Calculated properties

In3Al2P3As2 (space group R3m), -2.4% biaxial strain in the (0001) plane
functional: GGA-PBEsol
computed energy band gap: 0.56 eV

Mn₂MgSeTe₂ (space group Immm)
functional: GGA-PBEsol
remark: not the ground state
computed energy band gap: 0.00 eV

Al₄CuCo₅ (space group P4/mmm), at 10 GPa
functional: r2SCAN+rVV10
volume: 10.7 A^3/atom

V₂AuCuAg₄Te₈ (space group I4̄m2)
functional: HSE
computed minimum vertical band gap: 1.336 eV

TiZr₃O₈ (space group I4̄2m), +1.6% (001) biaxial strain
functional: HLE17
remark: doubtful
hole effective mass (harmonic mean over directions): 1.976 m_0

Pt₄MoS₆Se₄ (space group P3m1)
functional: OFR2
computed energy band gap: 0.00 eV

ReNiSr₂O₆ (space group Fm3̄m)
functional: PET-OMat-S (machine-learned potential)
compression modulus: 137 GPa

SnSi₈C (space group R3m)
functional: PET-OMat-S (machine-learned potential)
wavenumber of the lowest-lying optical phonon at the Brillouin zone centre (negative if imaginary): 28.27 cm-1

C₂₃H₁₁F₅O₂S₂ (space group P1̄), at 2 GPa
functional: rVV10
distance from carbon to the furthest atom in its first coordination sphere: 1.523 Å
volumetric change: -9.121 %

Pb₂Al₆Mn (space group P6̄2m)
functional: HISS
remark: doubtful
second-order elastic constant C11: 47.09 GPa
second-order elastic constant C12: 71.60 GPa
second-order elastic constant C13: 18.85 GPa
second-order elastic constant C33: 98.10 GPa
second-order elastic constant C44: 19.41 GPa

RuCo (space group Pmma)
functional: r2SCAN+SOC
density of states within about 0.2 eV of the Fermi energy: 1.048 states/eV per atom
largest atomic spin magnetic moment: 1.426 Bohr magnetons
max. abs. orbital moment on a single atom: 0.064 Bohr magnetons

AlGaY₂N₄ (space group C2/m), in the unit cell of Y₂ScAlN₄
functional: r²SCAN
mean nearest-neighbour distance: 2.254 Å
average distance from the Ga site to its 6 nearest neighbors: 2.254 Å

Pd4Ag5 (space group Immm)
functional: r²SCAN
wavenumber of the lowest-lying optical phonon at the Brillouin zone centre (negative if imaginary): 64.78 cm-1

Zr₂Br₅Cl (space group Amm2)
functional: HSE06+D3(BJ)
computed minimum vertical band gap: 1.138 eV

MnPb4 (space group Fmmm)
functional: WC
remark: not the ground state
density of states within about 0.4 eV of the Fermi energy: 0.628 states/eV per atom
largest atomic spin magnetic moment: 3.390 Bohr magnetons

In₃Pd₄Co (space group P2/m)
functional: GGA-PBEsol
volume: 15.9 A^3/atom